| Formula | Space group | Theory | Elastic constant C11 [GPa] | Elastic constant C12 [GPa] | Elastic constant C13 [GPa] | Elastic constant C33 [GPa] | Elastic constant C44 [GPa] | Elastic constant C66 [GPa] |
|---|---|---|---|---|---|---|---|---|
| Cs2NiF5 | No. 123 | r2SCAN+U | 43.7 | 6.5 | 18.9 | 76.1 | 17.5 | 7.3 |